Simulation summary

## Sn4S6TeSe in Cm
HSE06+D3(BJ) results
mixing enthalpy with respect to C2/m Sn2S3Se and C2/m Sn2S3Te: 2.551 meV atom⁻¹